Computed values

Within r²SCAN + T-matrix, Zn on C's site in 3C-SiC [F-43m] (charge +4, Zn relaxed off the site, like an interstitial beside a vacancy) (remark: not checked against measurements; the defect's scattering is probably a little low; a charged defect's resonance can depend on the cell's size) is found to have a lowest resonant phonon-scattering frequency, sharp or broad, from the scattering phase shifts of 3.4 THz.